At the r2SCAN+rVV10 level, the band of the Si-O stretch of OH bonded to Si (mixed with the motion of the slab's own bonds; bend of OH bonded to Si; the higher in wavenumber of 2 such; one mode per cell) at the reacting site after the step O-H* + HfCl4 → O-HfCl3* + HCl on (101) surface of α-cristobalite SiO2 with 4.9 Q³ silanols/nm² (computational cell 1.6 nm² in area) (remark: such values missed their lab check in r2SCAN+rVV10; the product may have lower forms) shows a harmonic normal-mode frequency of 967 cm⁻¹ and a harmonic frequency with H replaced by D of 944 cm⁻¹.
According to rev-vdW-DF2, the band of the rock of CH3 bonded to Si (mixed with the antisymmetric Si-C stretch of CH3 bonded to Si; the 3rd highest in wavenumber of 3 such; 2 modes per cell) at the reacting site after the step Si-H* + SiMe3(NMe2) → Si-SiMe3* + HNMe2 on Si(110) with each topmost Si atom capped by a single H (computational cell 1.3 nm² in area) (remark: the product may have lower forms) has an intensity-weighted mean harmonic frequency of 672 cm⁻¹.
At the GGA-PBEsol level, the band of the O-H stretch of OH bonded to two Hf (one mode per cell) at the reacting site after the step O-H* + SiMe3(NMe2) → O-SiMe3* + HNMe2 on hydroxylated (-111)-oriented monoclinic HfO2 surface with 2.3 × 10¹⁴ terminal and 2.3 × 10¹⁴ bridging OH per cm² (computational cell 1.3 nm² in area) (remark: such values missed their lab check in r2SCAN+rVV10; the product may have lower forms) shows a harmonic normal-mode frequency of 3632 cm⁻¹.
According to HSE06-D3(BJ), the band of the scissor of NH2 bonded to Si (6 modes per cell) on β-Si3N4(10-10) with surface densities of 4.5 nm⁻² for NH2 and 4.5 nm⁻² for NH (computational cell 1.3 nm² in area) (remark: such values missed their lab check in r2SCAN+rVV10) has an intensity-weighted mean harmonic frequency of 1589 cm⁻¹.